DFT results

1. Ba2Pd4AuGe3 (P-4m2), neutral Ge vacancy (4-fold site), 30-atom cell: r²SCAN average outward relaxation of the first-neighbor shell around the defect 0.340 Å, greatest distance moved by any host atom 0.344 Å